Calculated properties

Q: What does PBEsol+DMFT give for a slab cut parallel to the (100) plane of CuBiO3 (approximately 10 Å thick, indexed in the ordered unit cell, with P on the outermost Bi sites)?
A: The theoretical bandgap energy is 0.00 eV.

Q: What does r2SCAN+rVV10 give for the (100) surface of NiAu2CuSn2 (Immm) (7.9 Å film)?
A: The E_vac − E_F is 4.69 eV.